Calculated properties

C11H16O3 (space group C2221) by r2SCAN+rVV10 -> 11 component of the elastic stiffness tensor in Voigt notation 27.0 GPa, 12 component of the elastic stiffness tensor in Voigt notation 9.0 GPa, 13 component of the elastic stiffness tensor in Voigt notation 6.0 GPa, 22 component of the elastic stiffness tensor in Voigt notation 23.9 GPa, 23 component of the elastic stiffness tensor in Voigt notation 9.5 GPa, 33 component of the elastic stiffness tensor in Voigt notation 26.5 GPa
P5Sc6Se (space group C2/m) by r²SCAN -> mean atoms-in-molecules (AIM) charge on Sc 1.71 e, mean atoms-in-molecules (AIM) charge on P -1.77 e, mean atoms-in-molecules (AIM) charge on Se -1.37 e
AsCrNaO (space group Pmma) by r²SCAN -> intensity reflection coefficient at 450 nm 33 %, intensity reflection coefficient at 550 nm 30 %, intensity reflection coefficient at 633 nm 30 %, intensity reflection coefficient at 650 nm 30 %
K3Nb2S11 (space group C2/c) by r2SCAN+rVV10 -> density-of-states mass of conduction electrons 4.4 m_0, conduction band effective density of states Nc at 300 K 2.3e+20 cm⁻³, CB1–CB2 separation 0.00 eV, hole effective mass mh* 24 m_0, density-of-states mass md* for holes 8.3 m_0, hole effective density of states (Nv) at 300 K 6.1e+20 cm⁻³